Simulation summary

Compound, Symmetry, Theory, Result
Y3BiSb2, Immm, r2SCAN+rVV10, mean Bader basin volume V_Bader of Y 17.0 Å3; mean Bader basin volume V_Bader of Bi 43.7 Å3; mean Bader basin volume V_Bader of Sb 42.8 Å3
Ca6AlSi2, Immm, r2SCAN meta-GGA, mean Bader basin volume V_Bader of Ca 18.0 Å3; mean Bader basin volume V_Bader of Al 60.3 Å3; mean Bader basin volume V_Bader of Si 42.7 Å3
Mg9InBi2, P4/mmm, r2SCAN meta-GGA, mean Bader basin volume V_Bader of Mg 12.4 Å3; mean Bader basin volume V_Bader of In 59.3 Å3; mean Bader basin volume V_Bader of Bi 54.2 Å3
Ti3Nb, I4/mmm, r2SCAN meta-GGA, mean Bader basin volume V_Bader of Ti 14.6 Å3; mean Bader basin volume V_Bader of Nb 26.5 Å3